Simulation summary

With GGA-PBEsol, we obtain for a (11-20)-oriented surface of GaAlNP (space group #156) (5.2 Å film) an electron affinity of 4.42 eV.
With HSE, we obtain for Sc5SiSe4 (space group #87) a density of states within about 0.2 eV of the Fermi level of 0.401 states/eV per atom.
Calculations on a (010)-oriented surface of Ag2Te3 (space group #71) (8.7 Å film) with MS-PBEl yield a work function of 3.77 eV.
Calculations on a (100)-oriented surface of Ba2Sr4Bi3O2 (space group #139) (7.6 Å film) with HSE yield a theoretical band gap of 0.00 eV.
Calculations on a neutral C-on-S antisite in Hf4C3S (space group R-3m) (32-atom cell) with r²SCAN yield a density of states within about 0.4 eV of the Fermi level of 0.210 states/eV per atom.
Calculations on Ta substituting for Hf in HfTiNi2Ge4 (space group P4mm) (1 in 4) with GGA-PBEsol yield a density of states within about 0.4 eV of the Fermi level of 0.655 states/eV per atom.
Calculations on Zr4CuGa (space group #124) with GGA-PBEsol yield a volume of 19.0 Å³ per atom.
Calculations on neutral antisite Pd on the Ga sublattice in Mg3Y3PdGa2 (space group #157) (27-atom cell) with LDA yield a density of states within about 0.4 eV of the Fermi level of 0.781 states/eV per atom.